We ran RPBE//r²SCAN+rVV10 on the reaction Mo(PhEt)2 → C16H19Mo* + H* (by C-H scission; Mo(PhEt)2 = bis(ethylbenzene)molybdenum) on pristine W(110) (1.13 nm² cell) (remark: not checked against measurements; a structure isn't fully relaxed) and found that its final-state energy with products adsorbed, relative to reactants at infinite separation is -0.84 eV.
When one F atom replacing one O atom in amorphous In-Zn oxide (In:Zn atomic ratio 5:1) (at an O site originally bonded to Zn at 1.87 Å, Zn at 1.91 Å, In at 2.03 Å) is calculated with r2SCAN meta-GGA (remark: a learned potential made the glass; not checked against measurements; one site in one model; in a larger cell the conduction band may take its electrons; includes a lasting rearrangement of the glass), the (+1/-1) level's depth below the conduction band minimum is -1.58 eV.
When benzotriazole adsorbed on bare α-Al2O3(0001) (coverage 0.73 per nm², intact) is calculated with r²SCAN+rVV10, the E_slab+ads − E_slab − E_ads,free is -2.06 eV.
We ran r²SCAN with half a core hole on an O atom (neighbours Ga at 1.85 Å (which has 4 O), In at 2.13 Å (5 O), In at 2.22 Å (6 O)) in non-crystalline InGaZnO4 (defect-free, quenched sample 1, rearranged to a lower form, 1 eV broadening, energy scale calibrated to ZnO's measured peak) (remark: such values missed their lab check; a learned potential made the glass) and found that its O K-edge XANES onset energy at σ = 0.25 Mb is 531.46 eV, its O K-edge absorption centroid position in the 528–548 eV window is 538.49 eV, its O K-edge XANES peak energy (peak 1 of 3) is 533.3 eV, its position of the 2nd of 3 oxygen K-edge absorption peaks is 535.5 eV and its energy of the 3rd of 3 peaks in the O K-edge XAS spectrum is 539.3 eV.
When the reaction SiClI3(a) → SiI3(a) + Cl(a) on PtSi(011), Si termination, b < a < c axis convention is calculated with harmonic transition-state theory on rev-vdW-DF2 (remark: this method missed its lab check on barriers; a pose with a barely broken bond is lower; the path may rise further; it probably has a faster way to split; only an estimate, as no saddle converged), the log10 of the forward rate coefficient in s⁻¹ at 200 °C is 12.7, the log10 of the forward rate coefficient in s⁻¹ at 300 °C is 12.7, the log10 of the forward rate coefficient in s⁻¹ at 400 °C is 12.8 and the log10(k_rev/s⁻¹) at 300 °C, per site at unit coverages is -1.2.
We ran HSE06 hybrid DFT on Co on Hf's site in monoclinic HfO2 (P21/c) (charge -2, spin 3/2, about C1 symmetry, nucleus: O with 2 Hf at 1.97 to 2.06 Å and 1 Co at 2.06 Å, 2.06 Å from the atom with the most spin) and found that its Np↑ − Np↓ in the atom's PAW sphere is 0.030 electrons.
When gaseous AlCl(OH) (name: chloro(hydroxo)aluminium) is calculated with ωB97X-D3(BJ), the zero-point energy EZP is 0.400 eV.
When gas-phase CO⁺ formation via e⁻ + Fe(C4H6)(CO)3 → Fe(C4H6)(CO)2 + CO⁺ + 2e⁻ (ligand: butadiene) is calculated with r²SCAN-D4//ωB97X-D3(BJ) (remark: not checked against measurements; the double hybrid and the other functionals disagree; a ground state's spin is unsure), the thermodynamic energy threshold E_thr at 0 K is 16.04 eV.
When one oxygen atom introduced into the amorphous Ta50C25N25 structure (in one cell, at the most stable site, with nearby atoms Ta 1.98, Ta 1.99, Ta 2.17 Å away) is calculated with r2SCAN meta-GGA (remark: a learned potential made the glass), the lowest of the three O vibrational frequencies with host atoms fixed is 310 cm⁻¹, the rigid-host ν_vib(O) for the middle of the three modes is 419 cm⁻¹ and the highest of the three normal-mode frequencies of oxygen in a rigid host is 659 cm⁻¹.
When the band of the torsion of CH3 bonded to N (3 modes per cell) at the reacting site after the step O-H* + HfCp(NMe2)3 → O-Hf(C5H5)(NMe2)2* + HNMe2 on (101)-oriented alpha-cristobalite SiO2 with 4.9 Q3 Si-OH surface sites per nm² (1.6 nm² cell) is calculated with r²SCAN+rVV10 (remark: the product may have lower forms; less sure, as it couples to atoms that were held), the proportion of the band due to the named motion is 48 %.
When an F atom (in F2S; bonded to S; one of 2 alike) of reacted SF6 (split into F2S (on Ta) and 4 × F (on Ta)) on TaN(100) (cubic, clean, distorted) (coverage 0.65 per nm²) is calculated with r²SCAN ΔSCF on r²SCAN+rVV10 geometries (remark: its lab check passed, but had no case like this; the thin slab distorts; the surface is metastable, as it has a lower form; the slab is probably too thin, so it may be 0.4 eV off; other products may be lower), the F 1s binding energy (referenced to the Fermi level, calibrated to one measured line) is 686.11 eV.
We ran PBEsol ΔSCF on r²SCAN+rVV10 geometries on an N atom (bonded to 2 C and Ti) of intact adsorbed Ti(NMe2)4 on Si-terminated bare CoSi2(111) surface (outermost trilayer Si-Co-Si) (coverage 0.91 per nm²) (remark: its lab check passed, but had no case like this; the hole is probably overscreened in this small cell) and found that its N 1s binding energy (referenced to the Fermi level, calibrated to one measured line) is 398.23 eV.
We ran r²SCAN-D4//ωB97X-D3(BJ) on TaI5 + N2H4 → Ta(NH2NH)I4 + HI (gas-phase protonolysis) (remark: the same calculation in ωB97M-V missed its lab check on activation energies) and found that its enthalpy change at 298 K from the separated reactants to the singlet activated complex of step 2 of 2 is -64.0 kJ mol⁻¹.
We ran PBE0-D3(BJ)//ωB97X-D3(BJ) on gas-phase PH3⁺ formation via e⁻ + Ni(CO)(PH3) → Ni(CO) + PH3⁺ + 2e⁻ (remark: not checked against measurements) and found that its thermodynamic energy threshold E_thr at 0 K is 11.28 eV.
We ran rev-vdW-DF2 on solid C2H4Cl6Ge2 (SMILES [Cl][Ge]([Cl])([Cl])[CH2][CH2][Ge]([Cl])([Cl])[Cl]) (molecular crystal, space group P21/c, 2 formula units per primitive cell, hypothetical packing copied from the Si analogue) (remark: this method missed its lab check on differences between like compounds; melting and decomposition are ignored; this functional's sublimation energies depend on the pseudopotentials) and found that its decimal logarithm of the saturated vapour pressure in Pa at 0 °C is -0.8, its decimal logarithm of the saturated vapour pressure in Pa at 25 °C is 0.6, its decimal logarithm of the saturated vapour pressure in Pa at 50 °C is 1.8, its decimal logarithm of the saturated vapour pressure in Pa at 100 °C is 3.6 and its temperature for a sublimation pressure of 1 Torr is 332 K.
We ran r2SCAN meta-GGA on Mn_Ga at the (111) intrinsic stacking fault in gallium antimonide (GaSb) (F-43m) (charge -1) (remark: not checked against measurements) and found that its dopant segregation energy at the site closest to the fault plane, taken from the side of the polar fault with the lower dopant energy, negative values meaning segregation is favored is -0.014 eV.
We ran PBEsol + Landauer transport on O interstitial at the asymmetric 22° (10 -9 -1 7)/(5 -11 6 7) grain boundary in hcp Ru (site ranked 55 of 136 from the most stable by a learned potential, 0.84 solute atoms per nm²) (remark: the same calculation in r2SCAN missed its lab check on pure metals' clean boundaries) and found that its solute-induced increase in specific grain boundary resistance is -0.010 fΩ m², its area-specific resistance is 0.657 fΩ m², its mean electron reflection probability for incidence from the (10 -9 -1 7) grain is 50.4 %, its mean electron reflection probability for incidence from the (5 -11 6 7) grain is 51.5 % and its Landauer conductance per unit area is 0.7751 ×10¹⁵ S/m².
We ran a collision-limit estimate on ωB97M-V//PBE0-D3(BJ) with Lindemann falloff on the gas-phase reaction NiCp(NO) → Ni(NO) + Cp (remark: not checked against measurements; spin-contaminated) and found that its log10 of the upper limit to the rate constant in s⁻¹ at 300 °C in 100 Pa of N2 is -15.4.
When the third transition state in the aqueous cleavage of the Sn-O bond of Sn(CH3)(OH)2-OSn(OH)2CH3 (a cluster model of a tin-oxo resist) by H2O2 (keeping its O-O bond) (3 further explicit waters, etchant at 1 mol/L, a path on which the metal first binds the new group; at this point: Sn-O breaks) is calculated with B3LYP-D4/C-PCM, the Sn–O(leaving group) distance is 3.247 Å and the magnitude of the imaginary vibrational frequency is 59 cm⁻¹.
We ran PBEsol on HSE06 geometries on a Si dangling bond (backed by three Si) (charge 0; spin moment 1 μB; 1.1 Å into the Si from the Si/SiO2 interface at the channel's upper face; nearest its centre are Si at 0.0 Å, Si at 2.3 Å and Si at 2.3 Å) in a stack of HfO2/N-incorporated SiO2 on (001) silicon (remark: atoms' shifts narrowly missed their lab check; one small model of the interface) and found that its initial-state Si 2p binding energy shift due to the defect, for a single atom 0.0 Å from the defect centre is 0.27 eV, its initial-state ΔBE(Si 2p) due to the defect (single atom, 3rd highest ΔBE of 3 site types 2.3 Å from defect center) is -0.11 eV, its defect-induced Si 2p XPS binding energy shift in the initial-state approximation for an atom located 2.3 Å from the center of the defect, ranked 2nd of the 3 types there in descending order of value is 0.01 eV, its defect-induced initial-state Si 2p binding-energy shift for one atom 2.3 Å from the defect center (highest value among 3 site types at that distance) is 0.26 eV, its initial-state O 1s binding energy shift due to the defect, for a single atom 2.9 Å from the defect centre is -0.01 eV and its initial-state O 1s binding energy shift due to the defect, for a single atom 3.2 Å from the defect centre is 0.12 eV.
We ran PBEsol ΔSCF on r²SCAN+rVV10 geometries on an O atom (bonded to H and C, and to Zr of the surface; donating an H bond to O) of intact adsorbed HCOOH on hydroxylated m-ZrO2(-111) slab with 4.5 bridge-bonded OH per nm² of surface (coverage 0.75 per nm²) (remark: not checked against measurements; at best metastable, as a reacted form is lower; a bond of the surface opens) and found that its O 1s binding energy shift relative to O bonded to H and C in gas-phase HCOOH is -3.48 eV.
When the transition state in the aqueous cleavage of the Ta-O bond of TaO(OH)2-OTaO(OH)2 (a cluster model of Ta2O5) by acid hydrolysis with H3O⁺ (4 further explicit waters, etchant at 1 mol/L, hydrolysis; at this point: Ta-O breaks) is calculated with B3LYP-D4/C-PCM, the Ta–O(leaving group) distance is 3.100 Å and the magnitude of the imaginary vibrational frequency is 65 cm⁻¹.
We ran r²SCAN + harmonic transition-state theory on near-interface regular In–O bond, a-Al2O3 on a-InGaZnO4 (2.0 Å into the amorphous InGaZnO4 from interface 1, total charge 0, reaction: In-O + H2 → In-H + H-O) (remark: one path at one site in one model; the bonds that change differ from those named; only H's modes are counted; no tunnelling; not checked against measurements) and found that its kf,H/kf,D at 125 °C is 2.3, its kf,H/kf,D at 400 °C is 2.1, its ratio of reverse rate constants for H and D, kr(H)/kr(D), at 125 °C is 3.4 and its ratio of reverse rate constants for H and D, kr(H)/kr(D), at 400 °C is 2.3.
We ran r²SCAN + T-matrix and Boltzmann transport on an In-on-Ga substitution (In_Ga) in gallium phosphide (GaP) (neutral) (remark: this method missed its lab check) and found that its defect density threshold for 10% suppression of κph at room temperature is 4.4e+18 per cm³ and its defect density threshold for 50% suppression of κph at room temperature is 9.6e+19 per cm³.